crystal	symmetry	case	method	surface energy [J/m2]
tetragonal Zr2Cu(112) surface	#139	-	r²SCAN	1.9
hexagonal TiCu5(11-21) surface	#189	-	r²SCAN	1.9
tetragonal ZnInGaSe4(101) surface	#82	-	r²SCAN	0.5
Na3BP2	P21/c	(11-1) surface	r²SCAN	0.4
Mg6IrBi2	P-62m	(21-30) surface	r²SCAN	0.6
Sr2Ge3	Cmcm	(010) surface	r²SCAN	0.4
stillwellite-type PbBPO5(11-20) surface	-	-	r²SCAN	0.5
monoclinic ordered Bi2Te2.5S0.5(100) surface	#8	-	r²SCAN+D4	0.1
Ga2SiTe	I-42d	(101) surface	r²SCAN	0.7
monoclinic BaY2F8(001) surface	#12	-	r²SCAN	0.6
tetragonal Tm2In3(210) surface	#83	-	r²SCAN	1.0
tetragonal SrCdSi2P4(110) surface	#82	-	r²SCAN	0.6
orthorhombic Co7Ni2(311) surface	#63	-	r²SCAN	2.5
tetragonal BiIn3Te2(001) surface	#139	-	r²SCAN+rVV10	0.5
Cs4O	I41/amd	(411) surface	r²SCAN+rVV10	0.1
cubic LaPd3Se4(221) surface	#223	-	r²SCAN	0.7